{"compound": "Σ97 (978)[11-2] symmetric tilt grain boundary in bcc Ta", "method": "DFT-r2SCAN", "remark": "may depend on the cell's size", "closest Ta-Ta contact distance [Å]": 2.55}